Simulation summary

BaGa2Se4 [I422], at 300 K / r²SCAN+rVV10 / 50% quantile of the κ$_L$-weighted phonon frequency distribution for a 100 nm grain size 57 cm^-1 / 90% quantile of the κ$_L$-weighted phonon frequency distribution for a 100 nm grain size 151 cm^-1
3C-carborundum [No. 216] / r²SCAN+SOC / intrinsic σ/τ at 900 K 0.00047 ×10¹⁸ per Ω m s
ZrAgSn2 [P4/nmm] / PBEsol+SOC / phonon energy at 50% accumulation of the 77 K electrical resistivity 13 meV
η-AuSn$_4$ [No. 68] / PBEsol+SOC / ħω_p 5.2 eV / Fermi velocity v$_F$ (rms) 0.76 ×10⁶ m/s / Allen–Dynes logarithmically averaged phonon energy 7.1 meV / coupling-weighted RMS phonon energy 9.4 meV / λ⟨ω²⟩ 62 meV² / phonon energy ħω where cumulative λ(ω) reaches λ/2 6.9 meV
BaCr(PO$_4$)$_2$ [No. 147] / hybrid DFT (HSE06) / ε$_∞$ 3.68 / refractive index (RI) 1.92 / birefringence δ 0.085 / R (below E$_g$) 0.099 / electronic contribution to the polarizability 17.3 Å³ per formula unit
FeSn(PO$_4$)$_2$ [No. 11], temperature: 300 K / r²SCAN+U / phononic part of the thermal conductivity 5.8 W/mK / isotopically pure lattice thermal conductivity 5.8 W/mK / lattice thermal conductivity at a grain size of 100 nm 3.6 W/mK / lattice thermal diffusivity 2.6 mm²/s / heat capacity at constant volume (C$_v$) 2.26 MJ/(m³ K) / heat-capacity-weighted anharmonic linewidth (% of frequency) 1.8
M-neodymium orthotantalate / DFT (r2SCAN) / O a-axis RMS displacement at 298 K 0.082 Å / rms displacement u$_{rms}$ of O along [010] at T = 298 K 0.079 Å / u$_{rms}$ of O along c at 298 K 0.082 Å
tungsten(IV) selenide [No. 186] / r²SCAN and r²SCAN+rVV10 (remark: signs depend on the cell's orientation) / clamped-ion electro-optic coefficient r$_{33}$ -0.61 pm/V / clamped-ion electro-optic coefficient r$_{51}$ -0.07 pm/V / clamped-ion electro-optic coefficient r$_{13}$ -0.03 pm/V
In3GaO6 [Cmc21] / r²SCAN+SOC (remark: The undoped crystal's own electrons and holes change the coefficient by 10 μV/K or more up to 10¹⁸ per cm³ at 900 K, and the second set's often at heavier doping and lower temperature too. Those values hang on the gap, and on giving electrons and holes the same relaxation time. r2SCAN usually makes a gap too narrow. HSE06 gives these bands a gap of 2.24 eV) / S (undoped, 900 K) -602 μV/K
Na$_2$NiO$_2$ [No. 36] / r²SCAN+U / strongest IR peak position 539 cm^-1 / intensity of the strongest IR band 857 km/mol / total infrared absorption intensity 1606 km/mol / ω$_{LO}$,max 678 cm^-1
NbFe$_6$Ge$_6$ [No. 191] / DFT (r2SCAN) / Nb root mean square displacement (1D RMSD) at 298 K 0.068 Å / Fe root mean square displacement (1D RMSD) at 298 K 0.064 Å / Ge root mean square displacement (1D RMSD) at 298 K 0.072 Å
SrGa$_2$(P$_2$O$_7$)$_2$ [No. 2], holes in the valence band / r²SCAN+SOC / peak relaxation-time-normalized power factor at 300 K 8.2 ×10¹⁰ W/(m K² s) / peak relaxation-time-normalized power factor at 600 K 12 ×10¹⁰ W/(m K² s) / peak relaxation-time-normalized power factor at 900 K 12 ×10¹⁰ W/(m K² s)